Calculated properties

compound; space group; theory; states at the Fermi level per eV per atom of its element (Y 4d); states at the Fermi level per eV per atom of its element (Mn 3d); states at the Fermi level per eV per atom of its element (Au 5d)
YMnAu4; P4/mmm; r2SCAN; 0.46; 0.23; 0.037